Computed values

crystal & space group & case & method & remark & result \\
\hline
MgZrNi2 (010) & Amm2, orthorhombic & 8.4 Å thin film & DFT-HSE06 & - & work function 3.66 eV \\
Pd3Cu & Pm-3m, cubic & - & DFT-PBEsol & - & ν (Hill average) 0.351; longitudinal acoustic velocity (polycrystalline average) 4.953 km s⁻¹; transverse elastic wave velocity in the polycrystal 2.372 km s⁻¹; Debye temperature from elastic wave velocities 331.0 K \\
Al2S2Se & C2/m, monoclinic & two-dimensional structure, 4-layer slab & HISS & - & conduction-band effective mass 0.65 m₀ \\
RuCuO4 & - & (010)-oriented slab, ~9 Å thick ({100} of the parent tetragonal lattice) & DFT-PBEsol & - & lattice parameter along the a axis 5.341 Å; b 5.492 Å; average distance from each atom to its closest neighbor 1.831 Å; vertical height h between the lowest and highest atoms 9.083 Å \\
Hf3Pt2Ag3 & P-62m, hexagonal & - & DFT-r2SCAN & - & density 13.72 g/cm³; average distance from each atom to its closest neighbor 2.780 Å; lattice parameter along the a axis 7.253 Å; c lattice constant 3.319 Å; average distance d_avg from Hf to the 12 nearest atoms 3.012 Å \\
Hf2IrPd (010) & Cmcm, orthorhombic & 9.6 Å thin film & optB88-vdW & - & D(E) averaged from about 0.2 eV below to about 0.2 eV above E_F 0.936 states/eV per atom \\
VWGe4 (101) & P4/mmm, tetragonal & 9.1 Å thin film & rev-vdW-DF2 & - & work function 4.93 eV \\
GeSi4C2 & Cm, monoclinic & neutral missing Si atom (site 4 of 8), 42-atom cell, chemical potentials of the pure elements & DFT-PBEsol & - & defect formation energy -0.86 eV \\
Ag3Cu & - & (0001)-oriented slab, approximately 9 Å thick, with Zn on the outermost Ag sites & DFT-HSE06 & - & calculated band gap E_g 0.00 eV \\
Ti2Pt3 (001) & Cmcm, orthorhombic & 6.9 Å thin film & MEAM (force field) & doubtful: the cell's symmetry or starting geometry may have kept it from a lower structure & surface energy 2.50 J m⁻² \\
MgYAu2 & P4/mmm & - & DFT-PBEsol & - & elastic constant C44 38.54 GPa; ν (Hill average) 0.336; longitudinal acoustic velocity (polycrystalline average) 3.549 km s⁻¹; transverse elastic wave velocity in the polycrystal 1.764 km s⁻¹; Debye temperature from elastic wave velocities 217.4 K \\
YbAuIn (10-10) & P-62m, hexagonal & 20.2 Å thin film & EV93 & - & work function 2.79 eV \\
Rh2NiAl4 & R-3m & (0001) surface, 13.3 Å film & HISS & - & D(E) averaged from about 0.2 eV below to about 0.2 eV above E_F 0.248 states/eV per atom \\
YTa3N6 & P2_1/m, monoclinic & P atom occupying a N lattice site (site 6 of 6), substituted fraction x = 1/24 & DFT-HSE06 & - & substitution energy E_sub 3.61 eV \\
Pd8Si2P (110) & C2/m, monoclinic & 11.6 Å thin film & HSEsol & doubtful: it includes the strain energy of another functional's geometry & surface energy 1.74 J m⁻² \\
Cs2KIrH6 & Fm-3m & - & DFT-r2SCAN & - & mean atomic volume 17.3 Å3/atom \\
InHBr (001) & C2/m, monoclinic & 13.4 Å thin film & DFT (LDA) & - & ionisation energy 5.42 eV \\
LaPtI & - & two-dimensional structure & HISS & - & ionisation energy 5.35 eV \\
CdAl4SbAsP2Se & Pm & - & PET-OMAD-S (machine-learned potential) & - & compression modulus 65 GPa \\
HgGaSbTe (11-20) & R3m, rhombohedral & 4.4 Å thin film & N12-SX & - & calculated minimum direct band gap 2.155 eV \\
Tl2Sn2S3 & C2/c, monoclinic & Ga atom occupying a Sn lattice site, substituted fraction x = 1/8 & DFT (LDA) & doubtful: it includes the strain energy of another functional's geometry & substitution energy E_sub 0.77 eV \\
MgRhCu2 & P4/mmm, tetragonal & - & DFT-PBEsol & - & D(E) averaged from about 0.4 eV below to about 0.4 eV above E_F 0.522 states/eV per atom \\
TaPt2Se5Te & Cm, monoclinic & S atom occupying a Te lattice site, substituted fraction x = 1/6 & rVV10 & - & substitution energy E_sub -0.93 eV \\
Ag8CuIn3 & P3m1, trigonal & neutral missing Ag atom (site 6 of 8), 48-atom cell, chemical potentials of the pure elements & DFT-r2SCAN & doubtful: the cells may differ in a second way, such as a distortion that only some of them made, so their differences needn't come from the stated change & defect formation energy 0.54 eV \\
YTi2Rh2 & I4/mmm, tetragonal & neutral missing Y atom, 25 atoms per supercell & r²SCAN+SOC & - & D(E) averaged from about 0.4 eV below to about 0.4 eV above E_F 0.837 states/eV per atom \\
La2AsBi & R-3m, rhombohedral & Sn atom occupying a Bi lattice site, substituted fraction x = 1/7 & PET-MAD-S 1.6 (machine-learned potential) & - & substitution energy E_sub 1.34 eV \\
Ca2Mn2CuNiAs4 & I2_12_12_1, orthorhombic & - & N12 & - & D(E) averaged from about 0.4 eV below to about 0.4 eV above E_F 0.702 states/eV per atom; spin polarisation in the vicinity of the Fermi level -32.00 %; largest local magnetic moment (spin contribution) 3.280 Bohr magnetons \\
Au2Ag2SnBi (100) & I4mm, tetragonal & 6.2 Å thin film & SG4 & doubtful & D(E) averaged from about 0.2 eV below to about 0.2 eV above E_F 0.249 states/eV per atom \\
Ru2Ni3Al2Si3 & Amm2, orthorhombic & - & vdW-DF3-opt2 & - & D(E) averaged from about 0.4 eV below to about 0.4 eV above E_F 0.323 states/eV per atom \\
Ta2NbCo9 (0001) & R-3m, rhombohedral & 18.5 Å thin film & DFT-r2SCAN & doubtful & work function 5.03 eV \\
SrLa5Au6 & C2/m, monoclinic & Pt atom occupying an Au lattice site (next to 6 Au, 6 La and 2 Sr), substituted fraction x = 1/18 & DFT-PBEsol & - & D(E) averaged from about 0.4 eV below to about 0.4 eV above E_F 0.829 states/eV per atom \\
HfWSi & Pnma, orthorhombic & - & DFT-r2SCAN & - & lattice parameter along the a axis 6.903 Å; b 3.504 Å; c lattice constant 8.156 Å \\